Computed values

The band of the skeletal bend at N bonded to two C and two Hf (mixed with the rock of CH3 bonded to N; the higher in wavenumber of 2 such; one mode per cell) at the reacting site after the step SiMe3(NMe2) → SiMe3* + NMe2* on bare (-111) surface of monoclinic HfO2 (1.3 nm² supercell) was studied in r2SCAN+rVV10 (remark: the product may have lower forms), where its band composition (share of the assigned motion) equals 59 %.